First-principles data

When an As atom (bonded to 4 Ga at 2.44 to 2.63 Å; 2.8 Å into the GaAs from the interface) in a stack of HfO$_{2}$ layer on the (110) surface of GaAs is calculated with hybrid DFT (HSE06) (remark: one small model of the interface), the IAO partial charge on As in the ground state is -0.12 e.